Q: What does ωB97M-V//ωB97X-D3(BJ) give for the reactant complex of the gas-phase abstraction Ta(CH3)3Cl2 + O → Ta(CH2)(CH3)2Cl2 + OH (triplet) (remark: not checked against measurements)?
A: The enthalpy at 298 K relative to the separated reactants is -267.8 kJ/mol.

Task: estimate the r2SCAN on r2SCAN+rVV10 geometries result for an O atom (bonded to C) of intact adsorbed CO on bare β-Si3N4 (10-10) surface (adsorbed at an areal density of 0.76/nm²) (remark: a bond of the surface opens; less sure, as electrons probably drifted into a level that the hole pulls down).
Answer: Bader charge of O (with the core hole, counting its charge) -0.67 e and adsorbate's gain of Bader electrons with the core hole (which overstates the charge transfer) 0.70

Task: estimate the rev-vdW-DF2 result for an ordered monolayer of the carboxylic acid C9H18O2 (R-COOH → RCOO* + ½ H2, R = octyl) on bare Re(0001) substrate (remark: not checked against measurements; a small difference, which magnifies errors).
Answer: reaction energy per added molecule (on going from 3.81 to 4.36 per nm², negative if favourable) -2.2 eV and reaction energy per added molecule (on going from 4.36 to 5.08 per nm², negative if favourable) -1.9 eV

Q: What does HSE06 on r2SCAN geometries give for an O atom (neighbours Ga at 1.84 Å (which has 4 O), Ga at 1.92 Å (5 O), In at 2.09 Å (3 O); 3.46 Å from the defect) at an O vacancy holding one H (charge 0; as H on metal; the missing O was bonded to 2 In and 1 Ga; nearest metals In at 1.7 Å, Ga at 2.0 Å, In at 2.2 Å, Zn at 3.8 Å and In at 3.9 Å) in amorphous indium gallium zinc oxide with an atomic ratio of In:Ga:Zn = 2:1:1 (remark: a learned potential made the glass; it may ionize in a larger cell; this form is never the stable one in HSE06)?
A: The net s spin on the atom (in its PAW sphere) is 0.005 electrons and the net p spin on the atom (in its PAW sphere) is 0.047 electrons.

Task: estimate the hybrid DFT (HSE06) result for a Sn–Ni defect pair (Sn(Si)–Ni(i)) in c-silicon (charge +1, spin 1/2, about Cs symmetry, nucleus: Si with 4 Si at 2.34 to 2.37 Å, 4.46 Å from the atom with the most spin, mean of 2 alike) (remark: sensitive to the k-mesh).
Answer: net spin on the atom (in its Voronoi cell) 0.016 electrons, net s spin on the atom (in its PAW sphere) 0.001 electrons, net p spin on the atom (in its PAW sphere) 0.008 electrons and net d spin on the atom (in its PAW sphere) 0.001 electrons

Task: estimate the r2SCAN on r2SCAN+rVV10 geometries result for a C atom (in C9H21O3Ti; bonded to 3 H and C; one of 6 alike) of the adsorbed product of the step O-H* + Ti(OiPr)4 → O-Ti(OiPr)3* + iPrOH on surface-hydroxylated bixbyite-structured In2O3(111) bearing 3.4 bridge-bonded OH per nm² (adsorbed at an areal density of 0.56/nm²) (remark: the product may have lower forms).
Answer: Bader charge of C (ground state) 0.04 e, Bader charge of C (with the core hole, counting its charge) -1.09 e, adsorbate's gain of Bader electrons with the core hole (which overstates the charge transfer) 0.13 and range of the initial-state C 1s shifts over the like atoms (highest less lowest) 0.50 eV

Q: What does LC-ωPBE-D3(BJ)/SMD//B3LYP-D4 give for the Y-O bond scission of Y(OH)2(H2O)-OSi(OH)3 by water in aqueous solution, as a cluster model of Y silicate (hydrolysis in pure water, 3 additional explicit water molecules) (remark: this method missed its lab check; the change with temperature is unreliable; the metal has fewer neighbors than in many solids, so may react far more easily than its film; the metal may hold too few waters; ωB97M-V's barriers on metals are below measured ones; forms with a further bridge, which can be much lower, were left out)?
A: The log10 of the Eyring rate per bond in s⁻¹ (80 °C, in pure water) is 8.3 and the log10 of the Eyring rate per bond in s⁻¹ (160 °C, in pure water) is 9.1.

Task: estimate the optB86b-vdW on r2SCAN geometries result for Fe replacing Si in cubic nickel disilicide in Fm-3m (remark: not checked against measurements).
Answer: solution energy (against bulk Fe and bulk Si) 0.21 eV

Task: estimate the HSE06 on r2SCAN+rVV10 geometries result for polar o-HfO2 with 6.25% of the cations replaced by La and 1.56% of the O sites left vacant as compensation ((001) film, -1% biaxial strain, one Hf30La2O63 SQS, lowest-barrier unconstrained switching path found, 32 f.u.).
Answer: theoretical band gap (at the transition state) 5.1 eV

Q: What does RPBE on rescaled r2SCAN geometries give for the Cl–vacancy complex in hexagonal titanium in P63/mmc (equilibrated vacancies, P_Cl2 = 1 bar, provided no compound phase forms) (remark: not checked against measurements)?
A: The log10 of the solubility in Cl atoms per host atom (100 °C) is -16.7, the log10 of the solubility in Cl atoms per host atom (400 °C) is -10.9 and the log10 of the solubility in Cl atoms per host atom (800 °C) is -8.2.

Q: What does r2SCAN on r2SCAN+rVV10 geometries give for a surface Al atom (bonded to 10 Al, and to Zn of the adsorbate; 2.3 Å below the adsorbate-free surface's top heavy atom) beside the adsorbed product of the step ZnEt* → Zn* + Et* (earlier: ZnEt2 dissociates at its bond to Et) on adsorbate-free Al(111) (adsorbed at an areal density of 0.91/nm²) (remark: the product may have lower forms)?
A: The Bader charge of Al (ground state) is 0.18 e and the Bader charge of Al (with the core hole, counting its charge) is -1.56 e.

Task: estimate the rev-vdW-DF2 on r2SCAN+rVV10 geometries result for one NH3 molecule in amorphous GeS2 network (energetically preferred site in one glass model, centered 1.3 Å from the nearest atom of the unperturbed network, closest approach N–Ge at 1.98 Å) (remark: not checked against measurements; a learned potential made the glass).
Answer: solution energy (from the free gas, negative if bound) -0.98 eV

Q: What does LDA on r2SCAN+rVV10 geometries give for a shorted capacitor of polar (Pca21) Hf0.5Zr0.5O2 (001) on Ti-ended TiN(111) and under Ta(110) (8 cation planes thick, ordered alloy, rock-salt TiN and bcc Ta strained to fit the film, abrupt single-domain model, polarization counted from cubic fluorite, polarized away from the top interface) (remark: not checked against measurements; the film became distorted at an interface)?
A: The out-of-plane electric field in the film (negative if it opposes the polarization) is -3.1 MV/cm.

Task: estimate the r2SCAN+rVV10 result for the reaction O-H* + Ti(C5Me5)(OMe)3 → O-Ti(C5Me5)(OMe)2* + MeOH (first ligand exchange) on anatase TiO2(001) surface hydroxylated with 4.7 singly coordinated (terminal) OH per nm² (1.28 nm² surface cell).
Answer: length of the new Ti-O bond in the product 2.02 Å

Q: What does r2SCAN ΔSCF on r2SCAN+rVV10 geometries give for a surface Ta atom (bonded to 5 N, and to C of the adsorbate; 0.5 Å below the adsorbate-free surface's top heavy atom; one of 2 alike) beside intact adsorbed Ru(EtCp)2 on bare cubic TaN(100), distorted (coverage 0.65 per nm²) (remark: its lab check passed, but had no case like this; the thin slab distorts; the surface is metastable, as it has a lower form; a lower magnetic state wasn't used; partly dissociated, with a bond stretched by over 18%; the slab is probably too thin, so it may be 0.4 eV off; its calibration, in a metal, may not carry over; a bond of the surface opens)?
A: The core-level Ta 4f7/2 binding energy (from the Fermi level, calibrated to one measured line) is 23.94 eV.

Task: estimate the DFT (r2SCAN) result for a Si–H defect pair (Si(As)–H(i)) in cubic boron arsenide in F-43m (charge 0, Cs symmetry, local vibrational mode: the 9th highest of 9, in a phonon gap) (remark: its lab check passed, but had no case like this).
Answer: harmonic wavenumber 351 cm-1 and harmonic wavenumber (³⁰Si in place of ²⁸Si at the defect's Si) 346 cm-1